Simulation summary

HSE predicts that IO2 (P21/c) has a theoretical direct gap Eg^dir of 2.94 eV.